Computed values

Formula & Space group & Case & Method & Remark & Result \\
\hline
O vacancy with added S near the amorphous HfO2/amorphous InGaZnO4 interface & - & within non-crystalline HfO2, 5.7 Å from interface no. 1 & DFT-HSE06 & one site in one model; the defect moves or rebonds away from this site; this method missed its lab check & one third of the trace of the 33S hyperfine tensor A, atom with the most spin, charge state +1 49.3 MHz \\
antiferrodistortive SrTiO3 & - & gold substitutional on titanium (Au_Ti), total magnetization (μB): 1 for q = 0, 0 for q = -1 & r2SCAN + one-dimensional multiphonon theory with HSE06 coupling & one charge is never the lowest (negative U); depends on the cell's size; may include a distortion of the host itself; other routes probably dominate; near or past the s-wave limit, so it only shows fast capture; depends on where the coupling is taken; such values missed their lab check badly, and real capture can be far faster & σp (direct multiphonon, 300 K, q = -1) 1.7e-14 cm² \\
clean copper (100) surface & - & ordered monolayer of the alcohol C12H26O (R-OH → RO* + ½ H2, R = dodecyl), coverage 3.94 molecules nm⁻², 1 per surface cell & BEEF-vdW on rev-vdW-DF2 geometries & not checked against measurements & reaction energy per molecule relative to the uncoated surface and gas-phase molecules (negative = favorable) -0.82 eV; work function of the bare surface 4.73 eV \\
gas-phase dissociation Co(EtCp)(OH)⁻ → Co(OH)⁻ + EtCp & - & - & ωB97M-V//ωB97X-D3(BJ) & not checked against measurements & fragmentation energy at 0 K 3.29 eV \\
free-standing (111) slab of nonpolar orthorhombic (Pbcn) Hf0.5Zr0.5O2 with 5 cation layers & - & 1 HF adsorbed on each side of the slab per 48 Å² cell, Hf and Zr on alternating planes, indexed to a 4.9 × 5.7 × 5.2 Å bulk cell & r2SCAN+rVV10 & not checked against measurements; it may have no barrier to the lower form; sensitive to the arrangement of H; only metastable & CN_eff (cation layer 1 from the higher-E_vac side) 5.1; CN_eff (cation layer 2 from the higher-E_vac side) 5.8; CN_eff (cation layer 3 from the higher-E_vac side) 5.8; CN_eff (cation layer 4 from the higher-E_vac side) 5.8; CN_eff (cation layer 5 from the higher-E_vac side) 5.1 \\
AuAl2 & Fm-3m & potassium diffusion by exchange with a vacancy, substitutional on the Al site, paired with V_Al & DFT-r2SCAN & not checked against measurements; may not be converged with the cell's size & vacancy–solute binding energy, positive for attraction 1.39 eV \\
near-interface As vacancy in Al2O3/In0.5Ga0.5As(110) & - & at 9.1 Å into In0.5Ga0.5As off interface 2, the In0.5Ga0.5As (110) lower face bordering Al2O3, with bonds to 2 Ga and 2 In & DFT-HSE06 & one site in one model; one charge is only metastable; the defect moves or rebonds away from this site; this method missed its lab check & trap energy ET − EV for the -2/-3 transition, with respect to the a-Al2O3 valence band 4.39 eV; energy from the -2/-3 transition level up to the amorphous Al2O3 CBM 1.04 eV \\
Pca2₁ Hf0.5Zr0.5O2 with 3.12% Sc on cation sites and 1.56% H on anion sites & - & fully relaxed, one Zr16Hf15ScO63H special quasirandom structure (SQS), single-domain, x_1 along the long axis and x_3 along P, with P referenced to fluorite & DFT-HSE06 & not checked against measurements & piezoelectric tensor element e33 -1.26 C/m²; piezoelectric tensor element e31 -1.83 C/m²; piezoelectric tensor element e32 -1.54 C/m²; piezoelectric tensor element e15 -0.31 C/m²; piezoelectric tensor element e24 0.55 C/m² \\
GaAs & F-43m & H interstitial at the Ga core of the vacancy-type Frank partial, b = 1/3⟨111⟩, line direction ⟨110⟩, stacking fault on (111), lowest-energy core structure found, one defect per 16.0 Å of dislocation line & HSE06 on r2SCAN geometries & not checked against measurements & lowest-formation-energy charge state in the dislocation core, EF at midgap 1 e; most stable charge state in the bulk with the Fermi level at mid-gap 1 e; charge transition level ε(+1/-1) in the bulk, relative to the VBM 0.92 eV \\
gaseous RhH(acac)F & - & acac: acetylacetonate & ωB97X-D3(BJ) & - & magnitude of the dipole moment 6.35 D \\
monoclinic ZrO2 & P21/c & Al on Zr's site next to N on O's site, charge +3, spin 1/2, on the O site with 3 Zr at a mean 2.09 Å, about C1 symmetry, nucleus: Zr with 7 O at 2.07 to 2.31 Å, 3.23 Å from the atom with the most spin & PBEsol on HSE06 geometries & - & ⁹¹Zr nuclear quadrupole coupling constant (NQCC) -44.7 MHz; net unpaired spin inside the atomic Voronoi polyhedron 0.015 electrons \\
ordered Mg0.125Zn0.875Se & F-43m & interstitial phosphorus atom (P_i), ordered alloy & DD-RSH-CAM & - & P–Zn nearest-neighbour bond length for charge +1 2.28 Å; P–Se nearest-neighbour bond length for charge 0 2.18 Å; P–Se nearest-neighbour bond length for charge -1 2.24 Å \\
IrO2 & P4_2/mnm & interstitial nitrogen diffusion, lowest-energy state has N occupying an O site with that O displaced, partial pressures of NH3 and H2 both 1 bar, assuming dilute solution and no compound & RPBE + harmonic transition-state theory on rescaled r2SCAN geometries and vibrations & not checked against measurements & log₁₀[Φ/(atoms m⁻¹ s⁻¹)] at 100 °C -70.5; log₁₀[Φ/(atoms m⁻¹ s⁻¹)] at 400 °C -28.3; log₁₀[Φ/(atoms m⁻¹ s⁻¹)] at 800 °C -8.6 \\
2H-WSe2 & P63/mmc & Cl on Se's site next to N on Se's site, 2H polytype, at the measured lattice, charge 0, C3v symmetry, local vibrational mode: the 3rd highest of 3, mostly of atoms other than the defect's N and Cl, in a phonon gap & DFT-r2SCAN & its lab check passed, but had no case like this & harmonic vibrational wavenumber 170 cm⁻¹; ν̃_harm (¹⁴N → ¹⁵N at the defect's N) 170 cm⁻¹ \\
[VO(C4H4O6)(OH)(H2O)2] in water & - & distorted octahedral, singlet, ligand bound by 1 alcohol O and 1 carboxyl O, protonated at alcohol O and carboxyl O; ligand, in any protonation state: L-tartrate & ωB97M-V/SMD//B3LYP-D4 with no outer waters & - & HOMO energy level (E_HOMO) -10.287 eV; energy of the lowest unoccupied molecular orbital (which may be diffuse) -1.022 eV; continuum solvation energy -188.3 kJ mol⁻¹; net dipole moment 16.91 D \\
diamond cubic Si & Fd-3m & defect pair of substitutional indium and an interstitial cobalt atom (In_Si–Co_i), charge 0, spin 1, about C3v symmetry, nucleus: Si with 4 Si at 2.35 to 2.36 Å, 4.51 Å from the atom with the most spin, mean of 3 alike & DFT-HSE06 & - & net unpaired spin inside the atomic Voronoi polyhedron 0.005 electrons; PAW-sphere s spin population of the atom 0.001 electrons; integrated p spin density inside the atomic PAW sphere 0.002 electrons \\
rock salt AlN with Ca on 25% of the cation sites and Sn on 25% of the cation sites & - & stress-free, one quasi-random Al24Ca12Sn12N48 cell & r2SCAN+rVV10 & this method missed its lab check & E − Ewz 201.6 meV per formula unit \\
reaction TiCpCl3* → TiCpCl2* + Cl* on Si-terminated C54-TiSi2(111) precovered with 8.8 Si per nm² & - & cell cross-section 1.36 nm^2 & rev-vdW-DF2 & this method missed its lab check on clean surfaces' barriers & activation energy (Ea) relative to the adsorbed reactant state 0.32 eV; Ea,app (from the gas-phase reactant) -0.26 eV; difference in gas-referenced transition-state energy between the covered and clean surfaces (covered − clean) -0.06 eV \\
Fe(C2H3N3)2(OH)(H2O)3²⁺ (aq) & - & octahedral, sextet, ligand bound by 2 ring N, protonated at ring N ×2; ligand, in any protonation state: 1,2,4-triazole & B3LYP-D4/C-PCM with no outer waters & - & Fe–N_ring bond distance 2.110 Å; length of the Fe–O(H) bond 1.837 Å; d_min(Fe–OH2) 2.128 Å; largest Fe–Ow bond distance 2.171 Å \\
single Sb adatom at a close-packed step of Rh(100) & - & - & transition-state theory on PBEsol & the same calculation in r2SCAN+rVV10 missed its lab check on barriers & per-path rate constant for hopping along the foot of the step at 25 °C 130 s⁻¹; per-path rate constant for hopping along the foot of the step at 100 °C 16000 s⁻¹; per-path rate constant for hopping along the foot of the step at 250 °C 3.8e+06 s⁻¹; per-path rate constant for hopping along the foot of the step at 400 °C 7.9e+07 s⁻¹ \\
cassiterite (SnO2) & - & nickel substitutional on tin (Ni_Sn), μ_tot(q = 0) = 0 μB, μ_tot(q = -1) = 1 μB, q = -1 in a metastable atomic configuration & DD-r2SCAN & a lower electronic state was found; such values missed their lab check & emission FWHM at 0 K for electron capture in charge state 0 0.57 eV \\
gas-phase protolysis Pt(MeCp)(CH3)(OH)2 + H2O → Pt(MeCp)(OH)3 + CH4 & - & - & PW6B95-D3(BJ)//ωB97X-D3(BJ) & the same calculation in ωB97M-V missed its lab check on transition metals' reaction enthalpies & 298 K reaction enthalpy 21.2 kJ mol⁻¹ \\
dissociation of MgCl(NiPr2) into Mg(NiPr2) and Cl in the gas phase & - & - & r2SCAN-D4//ωB97X-D3(BJ) & not checked against measurements & D_0 4.87 eV \\
RuAl & Pm-3m & V on Ru's site & optB86b-vdW on r2SCAN geometries & not checked against measurements & V impurity formation energy, referenced to bulk V and bulk Ru 0.74 eV \\
CH4 adsorbed on Si-terminated PtSi(011) (axes b < a < c) precovered with 3.8 CH3 per nm² & - & cell cross-section 1.58 nm^2 & rev-vdW-DF2 & - & net Bader charge of the adsorbate -0.02 e; ΔΦ (after minus before adsorption) 0.01 eV; ω_max of the adsorbate (harmonic) 3047 cm⁻¹ \\
amorphous SiOₓ (x = 1.5) containing one interstitial Rh atom & - & charge state 0, averaged over the lowest-energy site in each cell & DFT-r2SCAN & not checked against measurements; the glass is a bond-switching model; the glass settled further in some cells & incorporation energy with respect to bulk Rh 1.38 eV; solution energy relative to an isolated Rh atom -4.02 eV \\
shorted thin-film capacitor of wurtzite-structured ZnO(0001) with Zr-terminated ZrN(111) as top and bottom electrodes & - & B1-phase ZrN strained in plane to the film's lattice parameters, 8 cation layers in the film, monodomain & PBEsol with a finer k-mesh on r2SCAN+rVV10 geometries & the same calculation in r2SCAN+rVV10 missed its lab check; an interface reacted; sensitive to the k-mesh; a band edge is near the Fermi level in r2SCAN+rVV10, so carriers may spill into the film; includes any change in the interface's bonding & ΔΦB for electrons (P away from electrode − P toward electrode) -0.20 eV \\
CH3CCH2(a) → CH2CCH2(a) + H(a) on HfN(100)-Hf/N & - & - & rev-vdW-DF2 & this method missed its lab check & activation energy (Ea) relative to the adsorbed reactant state 0.89 eV \\
subsurface B interstitial in N-terminated ε-TaN(10-11) & - & 1.2 B nm⁻², minimum-energy site for 2.15 Å ≤ depth ≤ 4.3 Å & BEEF-vdW on rescaled rev-vdW-DF2 geometries & the same calculation in rev-vdW-DF2 missed its lab check on pure metals & E_abs = E(host + B) − E(host) − [E(BH3, gas) − 3/2 E(H2, gas)] 3.19 eV; E − E(B on surface) 3.35 eV \\
Cu–CH3C(CH2)CH3 bond scission in Cu(CH3C(CH2)CH3)* on the Al/Cu-terminated (101) surface of θ-CuAl2, giving Cu* + CH3C(CH2)CH3* & - & - & RPBE//rev-vdW-DF2 & - & activation energy (Ea) relative to the adsorbed reactant state 0.68 eV \\
bilayer-stepped 4H-SiC(000-1), otherwise H-saturated & - & reaction BH2* → BH* + H* (decomposition of an adsorbed fragment; the group's H moves to a surface Si atom that is two bonds from its site) at two neighbouring atoms of a step's edge (Si-BH2 and bare Si), periodic surface cell, 2.62 nm² & r2SCAN+rVV10 & this method missed its lab check on barriers; a higher saddle may lie on the way & forward reaction barrier, Ea,fwd 0.66 eV; reverse reaction barrier 0.19 eV \\
Ga-Zn-O in the amorphous phase (Ga:Zn at. ratio 1:1) & - & Zn atom (bonded to 4 O at 1.91 to 2.11 Å) (the lower in coupling of 2 such), quenched structure 7, no defects & DFT-r2SCAN & such values missed their lab check; a learned potential made the glass & QCC C_Q for Zn-67 21.1 MHz; asymmetry parameter η of the electric field gradient tensor 0.50 \\